Computed values

[SevenNet-l3i5 (machine-learned potential)] LaZn3Pt2 (space group P6/mmm): Hill shear modulus = 35.39 GPa, Young's modulus E in the Hill approximation = 96.62 GPa, elastic modulus C11 = 148.9 GPa, elastic modulus C12 = 89.80 GPa, elastic modulus C13 = 102.5 GPa, elastic modulus C33 = 206.0 GPa
[PBEsol] InSn (110) (space group P4/mmm, No. 123), 9.4 Å thick: work function = 4.14 eV
[LDA] Hf2Cd (001) (space group I4/mmm, No. 139), 6.9 Å thick (remark: doubtful: it includes the strain energy of another functional's geometry): surface energy per unit area = 2.86 J/m^2
[PBE] Te2As2S (space group C2/m): E_f = 0.00 eV/atom
[PBEsol] Ga2CS (space group P3m1), Si substituting for Ga (3-fold site), under +2% of biaxial strain in the (0001) plane (on the ordered crystal's own axes), 1 in 18 (remark: doubtful): net magnetic moment of the simulation cell (spin only) = 0.115 Bohr magnetons, largest local spin magnetic moment μ_spin = 0.012 Bohr magnetons
[PBEsol] Na3Ag2Cl5 (space group Immm), (010) surface, 8.3 Å film: electron affinity = 3.08 eV
[LDA] CaCdBi4O12 (space group Pm, No. 6): electron band mass = 0.58 mₑ
[PBE] Cs2Na2SiO4 (space group P-1, No. 2): calculated band-gap energy = 2.92 eV
[r2SCAN] ThHg2 (space group P63/mmc): lattice parameter a = 4.857 Å, c-axis length = 7.599 Å, density ρ = 13.55 g/cm3, mean NN distance = 2.993 Å, minimum interatomic distance = 2.883 Å; vs experimental value: a = 4.822, c = 7.438 Å (CaIn2 type)
[SCAN] TlGaSSe, neutral vacancy on the Se sublattice in a sheet, 36-atom simulation cell (remark: doubtful): ionization potential (IP) = 5.75 eV
[rev-vdW-DF2] WSeTe (space group P-6m2, No. 187), neutral antisite W on the Se sublattice, 24-atom simulation cell: calculated widest DOS gap near the Fermi level EF = 0.398 eV, calculated highest occupied to lowest unoccupied eigenvalue gap = 0.000 eV
[rVV10] ZrSnS4 (space group P2/m, No. 10), ultrathin sheet, 5-layer slab: work function = 6.54 eV